[GFN1-xTB (tight binding)] Nb2Se5 (I4/mmm), at 3 GPa (remark: doubtful: it relaxed to a cell whose proportions differ from the given one's by over 8%): volume per atom = 35.3 Å3/atom